| crystal | space group | case | functional | remark | result |
|---|---|---|---|---|---|
| TiPtSe4 | C2/m | 2D slab, 1L | rVV10 | - | calculated band gap E_g 0.53 eV |
| orthorhombic platinum silicide | Pnma | Cd substituting for Si, 1-in-16 replacement | LDA | doubtful: it includes the strain energy of another functional's geometry | ΔE_sub 0.52 eV |
| InSnBi | F-43m | (110) face, slab thickness = 12.9 Å | r2SCAN | - | calculated band gap E_g 0.00 eV |
| lithium hexahydridoplatinate(IV) | Fm-3m | (111) face, slab thickness = 15.3 Å | HSE06 | - | calculated direct gap E_g,dir 4.410 eV |